Calculated properties

bare Cu(111), ordered monolayer of the carboxylic acid C13H23F3O2 (R-COOH → RCOO* + ½ H2, R = 12,12,12-trifluorododecyl), 3.64 molecules per nm², 1 per cell by BEEF-vdW on rev-vdW-DF2 geometries (remark: this kind of calculation missed its lab check; such changes were mostly too negative) -> work function change upon coating -0.01 eV